r²SCAN gives Ir2Ca2Si2C (space group C2/m, No. 12) a cell volume per atom of 17.2 A^3/atom.